DFT results

wurtzite GaN with Sc on 41.7% of the cation sites, (0001) film at -1% biaxial strain, one quasi-random Ga28Sc20N48 cell, single domain; r2SCAN meta-GGA (remark: not checked against measurements); piezoelectric constant e33 1.48 C/m²; piezoelectric constant e31 -0.57 C/m²; piezoelectric constant e15 -0.28 C/m²; piezoelectric constant e31,f of a clamped film -1.39 C/m²
polar Pca2₁ phase of ZrO2 with 3.12 cat.% Ba and compensating vacancies on 1.56% of O sites, (001) film with εxx = εyy = -1% in the film plane, one quasirandom Zr31BaO63 supercell, monodomain, index 1 for the long axis, index 3 for the polarization direction relative to fluorite; r2SCAN+rVV10 (remark: not checked against measurements); piezoelectric constant e33 -1.34 C/m²; piezoelectric constant e31 -1.20 C/m²; piezoelectric constant e32 -2.04 C/m²; piezoelectric constant e15 -0.16 C/m²; piezoelectric constant e24 0.70 C/m²
wz-GaN:Ca,Ta with 25% Ca and 12.5% Ta as percentages of all cation sites, zero pressure, one Ga30Ca12Ta6N48 SQS, single-domain state; HSE06 hybrid DFT (remark: not checked against measurements; functionals disagree widely); piezoelectric constant e33 0.02 C/m²
Pca2₁ Hf0.5Zr0.5O2 with an uncompensated oxygen-vacancy concentration of 1.56% of the O sublattice, (001) film with εxx = εyy = +2% in the film plane, one quasirandom Hf16Zr16O63 supercell, monodomain, index 1 for the long axis, index 3 for the polarization direction relative to fluorite; r2SCAN meta-GGA (remark: not checked against measurements); piezoelectric constant e33 -2.24 C/m²; piezoelectric constant e31 -3.24 C/m²; piezoelectric constant e32 -2.04 C/m²; piezoelectric constant e15 -0.62 C/m²; piezoelectric constant e24 0.47 C/m²
wz-GaN:Sr,Zr with 4.17% Sr and 4.17% Zr as percentages of all cation sites, zero pressure, one Ga44Sr2Zr2N48 SQS, single-domain state; HSE06 hybrid DFT (remark: not checked against measurements); piezoelectric constant e33 0.96 C/m²; piezoelectric constant e31 -0.42 C/m²; piezoelectric constant e15 -0.30 C/m²; piezoelectric constant e31,f of a clamped film -0.71 C/m²
polar orthorhombic (Pca21) HfO2 with Er on 6.25% of the cation sites and compensating vacancies on 1.56% of the O sites, (001) film at +2% biaxial strain, one quasi-random Hf30Er2O63 cell, single domain, axis 1 the long one and 3 along the polarization as counted from fluorite; r2SCAN meta-GGA (remark: not checked against measurements); piezoelectric constant e33 -2.00 C/m²; piezoelectric constant e31 -3.38 C/m²; piezoelectric constant e32 -1.89 C/m²; piezoelectric constant e15 -0.66 C/m²; piezoelectric constant e24 0.34 C/m²
polar o-Hf0.5Zr0.5O2 co-doped on the cation sublattice with Ge (3.12%) and Ti (3.12%), fully relaxed (zero stress), one Hf15Zr15GeTiO64 SQS realization, single ferroelectric domain, Voigt axes 1 ∥ long lattice vector and 3 ∥ P counted from fluorite; r2SCAN+rVV10 (remark: not checked against measurements); piezoelectric constant e33 -1.86 C/m²; piezoelectric constant e31 -2.60 C/m²; piezoelectric constant e32 -2.04 C/m²; piezoelectric constant e15 -0.46 C/m²; piezoelectric constant e24 0.80 C/m²
Gd-doped wurtzite GaN with Gd on 16.7% of cation sites, (0001) film, equibiaxial strain +3%, one SQS realization (Ga40Gd8N48), single polarization domain; r2SCAN+rVV10 (remark: not checked against measurements); piezoelectric constant e33 1.71 C/m²; piezoelectric constant e31 -0.33 C/m²; piezoelectric constant e15 -0.17 C/m²; piezoelectric constant e31,f of a clamped film -0.99 C/m²
polar Pca2₁ phase of HfO2 with 6.25 cat.% Pb and compensating vacancies on 3.12% of O sites, fully relaxed (zero stress), one Hf30Pb2O62 SQS realization, single ferroelectric domain, Voigt axes 1 ∥ long lattice vector and 3 ∥ P counted from fluorite; r2SCAN meta-GGA (remark: not checked against measurements); piezoelectric constant e33 -1.16 C/m²; piezoelectric constant e31 -1.88 C/m²; piezoelectric constant e32 -1.62 C/m²; piezoelectric constant e15 -0.32 C/m²; piezoelectric constant e24 0.53 C/m²
wz-GaN:Sr,Ge with 8.33% Sr and 8.33% Ge as percentages of all cation sites, zero pressure, one Ga40Sr4Ge4N48 SQS, single-domain state; r2SCAN meta-GGA (remark: not checked against measurements); piezoelectric constant e33 0.71 C/m²; piezoelectric constant e31 -0.29 C/m²; piezoelectric constant e15 -0.32 C/m²; piezoelectric constant e31,f of a clamped film -0.51 C/m²
wurtzite polymorph of AlN with 4.17 vacancies per 100 cation sites charge-balanced by 4.17 vacancies per 100 N sites, no external stress, supercell composition Al46N46, one polar domain; DFT-LDA; piezoelectric constant e33 1.62 C/m²; piezoelectric constant e31 -0.58 C/m²; piezoelectric constant e15 -0.28 C/m²; piezoelectric constant e31,f of a clamped film -1.14 C/m²
polar orthorhombic (Pca21) HfO2 with Al on 6.25% of the cation sites, Ce on 3.12% of the cation sites and compensating vacancies on 1.56% of the O sites, stress-free, one quasi-random Hf29Al2CeO63 cell, single domain, axis 1 the long one and 3 along the polarization as counted from fluorite; DFT-LDA (remark: not checked against measurements); piezoelectric constant e33 -1.73 C/m²; piezoelectric constant e31 -1.11 C/m²; piezoelectric constant e32 -1.48 C/m²; piezoelectric constant e15 -0.08 C/m²; piezoelectric constant e24 0.80 C/m²